crystal	theory	remark	result
P63/mcm Hf5Si3(10-10) on Cmme Pb2OClF(010)	r²SCAN+rVV10 with HSE06 band edges	this method failed a lab check: a barrier's change between two metals on one substrate	electron barrier 0.73 eV; hole barrier 2.61 eV
interface between crystalline Cu$_{3}$Ti and amorphous HfO$_{2}$	r²SCAN with HSE06 band edges	a learned potential made the glass; doubtful	hole barrier 3.982 eV
4H-SiC with an amorphous Ga$_{0.9}$Sc$_{0.1}$O$_{1.5}$ overlayer	r²SCAN with hybrid band edges	a learned potential made the glass	hole barrier 2.534 eV
CoSi$_{2}$(111)/monolayer PtTe$_{2}$ junction	r²SCAN+rVV10 with HSE06 band edges	this method failed a lab check: a barrier's change between two contacts, against spectra	electron barrier 0.867 eV; hole barrier -0.215 eV
Pmn21 Te2SO7(010) on P42/mnm TiO2(100)	r²SCAN+rVV10	-	work of separation 0.32 J/m²; shortest distance across 2.22 Å; interface dipole -1.08 eV
interface between Ta$_{3}$La and amorphous HfSiO$_{4}$	DFT (r2SCAN)	a learned potential made the glass; this method failed a lab check: effective work function on HfO₂	effective work function 3.724 eV
cubic AlP(110)/cubic CuBr(110) junction	r²SCAN+rVV10 with dielectric-dependent hybrid r²SCAN band edges	not checked against measurements	valence offset (film less substrate) -0.05 eV; conduction offset (film less substrate) -0.18 eV
cubic PbTe(100) grown on tetragonal Rb$_{2}$CaH$_{4}$(001)	r²SCAN+rVV10	-	work of separation 0.39 J/m²; shortest distance across 2.96 Å; interface dipole 1.88 eV
hexagonal TaSi$_{2}$(10$\bar{1}$1) grown on tetragonal InGaSb$_{2}$(100) [zincblende (110)]	r²SCAN+rVV10	this method failed a lab check: work of separation	work of separation 1.27 J/m²
TiAl(101) on top of Ta$_{2}$B(101)	r²SCAN+rVV10	-	work of separation 3.95 J/m²; work of adhesion (at most twice the metal's surface energy) 3.95 J/m²; contact angle 22 degrees; spacing 1.85 Å
crystalline TaTiC2 on amorphous ZrO2 with 7 O/nm² between them	DFT (r2SCAN)	a learned potential made the glass; this method failed its lab check	effective work function 3.819 eV
LaTe on 6H-SiC(000-1)	r²SCAN with HSE06 band edges	this method failed its lab check	electron barrier 2.38 eV; hole barrier 0.53 eV
InSe(0001) [P6$_{3}$/mmc] grown on tetragonal Sr$_{2}$ZnN$_{2}$(110)	r²SCAN+rVV10	-	work of separation 0.39 J/m²; shortest distance across 3.20 Å; interface dipole 0.97 eV
triclinic Ca$_{2}$V$_{2}$O$_{7}$(001)/tetragonal CuInS$_{2}$(110) junction	r²SCAN+rVV10 with HSE06 band edges	-	valence offset (film less substrate) -3.17 eV; conduction offset (film less substrate) 0.15 eV
Dy in contact with BeTe(001)	r²SCAN with HSE06 band edges	this method failed a lab check: a barrier's change between two contacts on one III–V crystal; this method failed a lab check: a barrier's change between two nitrides or other such compounds on Si or Ge; 4f levels left out	electron barrier 0.85 eV; hole barrier 1.55 eV
cubic TiIr$_{3}$(100)/orthorhombic SrZrO$_{3}$(101) interface	r²SCAN+rVV10 with HSE06 band edges	this method failed a lab check: a barrier's change between two metals on one substrate	electron barrier 1.69 eV; hole barrier 3.61 eV
Si with an amorphous Al$_{0.6}$Si$_{0.4}$N$_{1.13}$ overlayer	dielectric-dependent PBE0	a learned potential made the glass; this method failed its lab check	calculated insulator gap 4.251 eV
cubic YbPd(111) grown on hexagonal CdSe(10$\bar{1}$0)	r²SCAN+rVV10	this method failed a lab check: work of separation	work of separation 1.60 J/m²
monolayer WSSe (Se side down) on Td-MoTe2	r²SCAN+rVV10 with HSE06 band edges	this method failed a lab check: a barrier's change between two contacts, against spectra	electron barrier 1.372 eV; hole barrier 0.558 eV
Pm-3m NiAl(110) on F-43m InSb(110)	r²SCAN+rVV10 with HSE06 band edges	this method failed a lab check: a barrier's change between two metals on one substrate	electron barrier -0.27 eV; hole barrier 0.35 eV
cubic PtSn$_{2}$(111) grown on rhombohedral RbErO$_{2}$(10$\bar{1}$4)	r²SCAN+rVV10	this method failed a lab check: work of separation	work of separation 0.64 J/m²
Ti2N on GaN(0001)	r²SCAN with HSE06 band edges	this method failed its lab check	electron barrier 1.17 eV; hole barrier 1.98 eV
In0.25Ga0.75P/ZnSe0.8125Te0.1875 on Ge(110)	HSE06 + spin-orbit coupling	this method failed a lab check: barrier for electrons	electron barrier from the first layer into the second -0.016 eV
NbSi$_{2}$ in contact with Ge(111)	DFT (r2SCAN)	-	interface energy 1.87 J/m²